Calculated properties

Within DFT (r2SCAN), Mo1 Nb6 (space group R-3) is found to have an average DOS within approximately ±0.2 eV of the Fermi level of 1.170 states/eV per atom.